{"compound": "Sc2AgGa", "space_group": "Fm-3m, #225", "method": "r2SCAN meta-GGA", "dNN(Sc–Ag) [angstrom]": 2.93, "dNN(Sc–Ga) [angstrom]": 2.93}